Simulation summary

| Compound | Case | Theory | Remark | Mean length of the stretching bonds [Å] |
|---|---|---|---|---|
| α-cristobalite SiO2(101) with 4.9 single silanols per nm² | band of the C-O stretch of CO bonded to Ru (the lower in wavenumber of 2 such; one mode per cell) at the reacting site after the step Ru(chd)(CO)3 → Ru(chd)(CO)2* + CO (chd = 1,3-cyclohexadiene), 1.6 nm² cell | DFT-PBEsol | the product may have lower forms | 1.175 |